{"compound": "Th4Ru7Sb6(2 1 1) surface", "space_group": "Im-3m, cubic", "method": "r²SCAN", "work function Φ [eV]": 3.72}
{"compound": "Ti2MnFe3", "space_group": "P6_3/mmc, hexagonal", "method": "r²SCAN", "elongation ratio of the Wulff shape": 1, "flatness of the Wulff construction": 1.03, "Wulff area fraction of the main facet family [%]": 31, "surface energy weighted by Wulff facet area fractions [J/m2]": 2.41, "formation energy E_f of 5 nm NPs [eV atom⁻¹]": 0.071, "equilibrium morphology sphericity": 0.98}
{"compound": "K2Zn3Te4", "space_group": "Ibam", "system": "(011) surface", "method": "r2SCAN+rVV10", "E_surf [J/m2]": 0.36}
{"compound": "Cu2ZnSnTe2Se2", "space_group": "C2", "system": "(100) surface", "method": "r2SCAN+rVV10", "VBM depth below vacuum [eV]": 4.85}
{"compound": "HfZrN(1 3 0) surface", "space_group": "Pmn2_1, orthorhombic", "method": "r²SCAN", "work function Φ [eV]": 3.15}
{"compound": "Ag3PS4", "space_group": "Pmn21", "system": "Pt on Ag's site", "method": "the study of a defect (r2SCAN, along one configuration coordinate)", "FWHM of the defect emission band at 300 K [eV]": 0.34, "Huang-Rhys factor of the defect": 21.6}
{"compound": "C14 CeOs2", "space_group": "P63/mmc", "method": "r²SCAN", "net spin moment [μB/atom]": 0.00}
{"compound": "Ba3Cr4(AsP3O12)(PO4)5", "space_group": "P1", "method": "r2SCAN+U", "remark": "the magnetic order is undecided", "net spin moment [μB/atom]": 0.19}
{"compound": "Sc6Zr2O", "space_group": "C2/m, monoclinic", "system": "compare: mixture", "method": "RPBE", "RPBE equilibrium volume [Å³/atom]": 22.12, "energy of formation E_f at the RPBE level [eV atom⁻¹]": -0.569, "largest atomic magnetic moment calculated with the RPBE functional [μ_B]": 0.00}
{"compound": "ZrCuSiAs-type LaZnAsO", "space_group": "P4/nmm, tetragonal", "system": "gap: HSE06, wavelength: 589, thickness: 500", "method": "r2SCAN with independent particles and HSE06's gap, at long wavelengths", "static refractive index in the independent-particle approximation": 2.94, "Δn(ω→0) in the IPA": 0.178}
{"compound": "Sc2Ir5ZnB2", "space_group": "P4/mbm, tetragonal", "system": "no spin", "method": "r²SCAN", "mass per unit volume [g/cm^3]": 14.24, "E_coh [eV atom⁻¹]": 6.60, "Fermi-level density of states [per eV per atom]": 0.305}
{"compound": "MnNi7(1 1 1) surface", "space_group": "Fm-3m, cubic", "method": "r²SCAN", "ΔE_ads(H2O) at the r²SCAN level [eV]": -0.62, "ΔE_ads(NH3) at the r²SCAN level [eV]": -0.95, "r²SCAN relative adsorption energy ΔΔE_ads(H2O − NH3) [eV]": 0.335}